First-principles data

LAK on r2SCAN geometries run on low-density amorphous InGaZnO₄ (5.24 g/cm³), Ga atom (bonded to 4 O at 1.82 to 1.95 Å), quenched sample no. 1, free of defects (remark: such values missed their lab check; a learned potential made the glass) finished: C_Q(⁷¹Ga) = 23.0 MHz